Calculated properties

formula	space group	system	theory	result
TaWMo2S8	No. 44	+1.2% biaxial strain in the (010) plane	GFN1-xTB (tight binding)	computed band gap 0.00 eV
HfGeSi2O8	No. 71	-	MACE-MPA-0 (machine-learned potential)	bulk modulus 237 GPa